First-principles data

amorphous SiO2 with 4.1 OH per nm², reaction O-H* + Ti(NMe2)4 → O-Ti(NMe2)3* + HNMe2 (Ti(NMe2)4 = tetrakis(dimethylamido)titanium) at a full inhibitor layer of acetic acid (bound by AcOH + OH* → C2H3O2* + H2O; 3.4 per nm²), less one molecule per cell,, 1.45 nm² cell, gas at 10 Pa
functional: transition-state theory on optB88-vdW//r²SCAN+rVV10
remark: not checked against measurements; from a constrained structure, not a true saddle; one patch of a glass that a learned potential made; the slab has a lower form; with estimated vibrations
log10 of the rate constant of the reaction from the adsorbed state in s⁻¹ (250 °C): 10.2
log10 of the reverse rate constant in s⁻¹ (250 °C): 5.0
log10 of the reaction probability per collision (250 °C): -0.1

amorphous HfO₂ with 6.7 OH/nm², reaction O-[C3H9Si]* + MoCl5 → O-MoCl4* + [C3H9Si]Cl at a full inhibitor layer of (dimethylamino)trimethylsilane (bound by SiMe3(NMe2) + H* → SiC3H9* + C2H7N; 2.5 per nm²), 1.19 nm² cell, gas at 10 Pa
functional: transition-state theory on HSE06-D3(BJ)//r²SCAN+rVV10
remark: not checked against measurements; an unconfirmed saddle; one patch of a glass that a learned potential made; other bonds change too; with estimated vibrations
log10 of the rate constant of the reaction from the adsorbed state in s⁻¹ (400 °C): 0.6

amorphous Al₂O₃ with 7.2 OH/nm², reaction O-H* + MoOCl4 → O-MoOCl3* + HCl at a full inhibitor layer of ethanol (bound by EtOH + OH* → C2H5O* + H2O; 5.4 per nm²), 1.11 nm² cell, gas at 10 Pa
functional: transition-state theory on optB88-vdW//r²SCAN+rVV10
remark: not checked against measurements; an unconfirmed saddle; one patch of a glass that a learned potential made; the slab has a lower form; with estimated vibrations
log10 of the rate constant of the reaction from the adsorbed state in s⁻¹ (400 °C): 9.3

a-Si₃N₄ slab terminated by NH₂ (4.3 nm⁻²) and NH (4.3 nm⁻²), reaction Mo(CO)6 → Mo(CO)5* + CO at a full inhibitor layer of hexafluoroacetylacetone (enol) (bound by Hhfac + NH2* → C5HO2F6* + NH3; 1.7 per nm²), 1.16 nm² cell, gas at 10 Pa
functional: transition-state theory on ωB97M-V//r²SCAN+rVV10
remark: not checked against measurements; its edge-sharing tetrahedra may be unusually reactive; one patch of a glass that a learned potential made; the slab has a lower form; with estimated vibrations
log10 of the rate constant of the reaction from the adsorbed state in s⁻¹ (250 °C): -7.1

amorphous InGaZnO4 with 6.9 OH per nm², reaction O-H* + MoO2Cl2 → O-MoOCl2(OH)*, 1.16 nm² cell, gas at 10 Pa
functional: transition-state theory on ωB97M-V//r²SCAN+rVV10
remark: r2SCAN+rVV10 missed its lab check on sticking probabilities; a lower path may exist; one patch of a glass that a learned potential made; the adsorbed molecule has a nearly broken bond; the slab has a lower form; with estimated vibrations
log10 of the rate constant of the reaction from the adsorbed state in s⁻¹ (250 °C): 5.1

bare W(110) surface, reaction HfCp(NMe2)3 → Hf(C5H5)(NMe2)2* + NMe2* (HfCp(NMe2)3 = (cyclopentadienyl)tris(dimethylamido)hafnium) at a full inhibitor layer of isopropanol (bound by iPrOH → C3H7O* + ½ H2; 4.0 per nm²), less one molecule per cell,, 1.48 nm² cell, gas at 10 Pa
functional: transition-state theory on optB88-vdW//r²SCAN+rVV10
remark: not checked against measurements; an unconfirmed saddle; the inhibitors move aside, over an unknown barrier; with estimated vibrations
log10 of the rate constant of the reaction from the adsorbed state in s⁻¹ (250 °C): -16.6

H/Si(100)-(2×1) at one H per dimer atom, reaction BCl3 → BCl2* + Cl* (opening one of the surface's Si-Si bonds), 1.18 nm² cell, gas at 10 Pa
functional: transition-state theory on ωB97M-V//r²SCAN+rVV10
remark: r2SCAN+rVV10 missed its lab check on sticking probabilities; with estimated vibrations
log10 of the rate constant of the reaction from the adsorbed state in s⁻¹ (250 °C): -7.9

clean TiN(100), reaction Mo(NtBu)2(NMe2)2 → Mo(NtBu)2(NMe2)* + NMe2* (Mo(NtBu)2(NMe2)2 = bis(tert-butylimido)bis(dimethylamido)molybdenum) at a full inhibitor layer of trimethoxy(propyl)silane (bound by Si(nPr)(OMe)3 → SiC5H13O2* + CH3O*; 1.7 per nm²), 1.78 nm² cell, gas at 10 Pa
functional: transition-state theory on rev-vdW-DF2//r²SCAN+rVV10
remark: not checked against measurements; its electronic state is in doubt; with estimated vibrations
log10 of the rate constant of the reaction from the adsorbed state in s⁻¹ (250 °C): -13.5

amorphous Ta₂O₅ with 4.7 OH/nm², reaction O-H* + Ru(EtCp)2 → O-Ru(EtCp)* + EtCpH (Ru(EtCp)2 = bis(ethylcyclopentadienyl)ruthenium) at a full inhibitor layer of (dimethylamino)trimethylsilane (bound by SiMe3(NMe2) + H* → SiC3H9* + C2H7N; 3.9 per nm²), 1.27 nm² cell, gas at 10 Pa
functional: transition-state theory on ωB97M-V//r²SCAN+rVV10
remark: not checked against measurements; crowded by its periodic images; from a constrained structure, not a true saddle; one patch of a glass that a learned potential made; the slab has a lower form; with estimated vibrations
log10 of the rate constant of the reaction from the adsorbed state in s⁻¹ (250 °C): -54.3

amorphous WO₃, OH coverage 4.1 nm⁻² (native WOx model), reaction O-[C5H13O2Si]* + Ru(EtCp)2 → O-Ru(EtCp)* + [C5H13O2Si]EtCp (Ru(EtCp)2 = bis(ethylcyclopentadienyl)ruthenium) at a full inhibitor layer of trimethoxy(propyl)silane (bound by Si(nPr)(OMe)3 + H* → SiC5H13O2* + CH4O; 2.0 per nm²), 1.46 nm² cell, gas at 10 Pa
functional: transition-state theory on HSE06-D3(BJ)//r²SCAN+rVV10
remark: not checked against measurements; a structure isn't fully relaxed; from a constrained structure, not a true saddle; one patch of a glass that a learned potential made; with estimated vibrations
log10 of the rate constant of the reaction from the adsorbed state in s⁻¹ (250 °C): -44.9

bare Mo(110) surface, reaction Mo(PhEt)2 → Mo(PhEt)* + PhEt* (Mo(PhEt)2 = bis(ethylbenzene)molybdenum) at a full inhibitor layer of ethanol (bound by EtOH → C2H5O* + ½ H2; 5.9 per nm²), 1.54 nm² cell, gas at 10 Pa
functional: transition-state theory on rev-vdW-DF2//r²SCAN+rVV10
remark: not checked against measurements; from a constrained structure, not a true saddle; the inhibitors move aside, over an unknown barrier; the top may be a constrained point on the way into the layer; with estimated vibrations
log10 of the rate constant of the reaction from the adsorbed state in s⁻¹ (250 °C): -24.8

bare Ru(0001), reaction Hf(OtBu)4 → Hf(OtBu)3* + OtBu* (Hf(OtBu)4 = tetrakis(tert-butoxo)hafnium) at a full inhibitor layer of butylphosphonic acid (bound by BuPO3H2 → PC4H10O3* + ½ H2; 5.7 per nm²), 1.57 nm² cell, gas at 10 Pa
functional: transition-state theory on optB88-vdW//r²SCAN+rVV10
remark: not checked against measurements; a surface atom is drawn up, over an unknown barrier; from a constrained structure, not a true saddle; the reference layer relaxed to a lower form; with estimated vibrations
log10 of the rate constant of the reaction from the adsorbed state in s⁻¹ (250 °C): -54.5

hydroxylated monoclinic ZrO2(-111), with 4.5 bridging OH per nm², reaction [C6H6N]* + MoCl5 → Cl* + [C6H6N]MoCl4* at a full inhibitor layer of aniline (bound by aniline + OH* → C6H6N* + H2O; 2.3 per nm²), 1.33 nm² cell, gas at 10 Pa
functional: transition-state theory on HSE06-D3(BJ)//r²SCAN+rVV10
remark: not checked against measurements; from a constrained structure, not a true saddle; with estimated vibrations
log10 of the rate constant of the reaction from the adsorbed state in s⁻¹ (400 °C): 8.4

native-oxide model for ruthenium consisting of a disordered RuO₂ layer on Ru(0001) with 3.8 OH per square nanometre, reaction SiMe2(NMe2)2 → SiMe2(NMe2)* + NMe2* (SiMe2(NMe2)2 = bis(dimethylamino)dimethylsilane), 1.57 nm² cell, gas at 10 Pa
functional: transition-state theory on rev-vdW-DF2//r²SCAN+rVV10
remark: this method missed its lab check on sticking probabilities; includes a change of the surface's moments; includes a rearrangement of the surface; its electronic state is in doubt; one patch of a glass that a learned potential made; with estimated vibrations
log10 of the rate constant of the reaction from the adsorbed state in s⁻¹ (250 °C): 2.1

Cu₂O(100) slab with 5.6 bridge-bonded OH per nm² (native Cu oxide model), reaction O-H* + RuCpEt(CO)2 → O-Ru(C5H5)(CO)2* + C2H6 (RuCpEt(CO)2 = dicarbonyl(cyclopentadienyl)(ethyl)ruthenium), 1.43 nm² cell, gas at 10 Pa
functional: transition-state theory on HSE06-D3(BJ)//r²SCAN+rVV10
remark: r2SCAN+rVV10 missed its lab check on sticking probabilities; with estimated vibrations
log10 of the rate constant of the reaction from the adsorbed state in s⁻¹ (250 °C): -7.5